DFT results

crystal; space group; functional; ⟨q_Bader⟩(Hf) [e]; ⟨q_Bader⟩(Ti) [e]; ⟨q_Bader⟩(Ge) [e]
Hf2Ti3Ge4; P21/c; r2SCAN; 1.40; 1.19; -1.60